Task: estimate the BEEF-vdW result for Ni5PdIn9 (P31m).
Answer: near-Fermi-level density of states (DOS, window half-width ≈ 0.4 eV) 0.336 states/eV per atom

Q: What does MACE-MPA-0 (machine-learned potential) give for Ta7Rh6 (R-3m) (remark: without LO-TO splitting)?
A: The highest optical phonon frequency at Γ is 272 cm^-1.

Task: estimate the SevenNet-l3i5 (machine-learned potential) result for Ac2SeTeH2 (P-3m1) (remark: without LO-TO splitting).
Answer: highest optical phonon frequency at Γ 884 cm^-1

Task: estimate the DFT-LDA result for C6Br4S4 (P21/c).
Answer: hole eff. mass (directional harmonic avg.) 1.372 m₀

Q: What does r2SCAN meta-GGA give for V8Ag (I4/mmm)?
A: The calculated energy band gap is 0.00 eV.

Q: What does r2SCAN meta-GGA give for Sn3C2Si3 (P3m1)?
A: The formation energy is 0.26 eV per atom.

Q: What does HSE06 hybrid DFT give for CdHgS2 (Pna21) (+1.5% biaxial strain in the (001) plane)?
A: The calculated lowest direct bandgap is 1.286 eV, the hole eff. mass (directional harmonic avg.) is 0.291 m₀, the total energy per atom referenced to zero strain is 3.520 meV atom⁻¹ and the mean in-plane stress σ_∥ (positive = tensile) is 1.451 GPa.

Q: What does HSE06 hybrid DFT give for TaNiGe (Pnma)?
A: The near-Fermi-level density of states (DOS, window half-width ≈ 0.4 eV) is 0.362 states/eV per atom.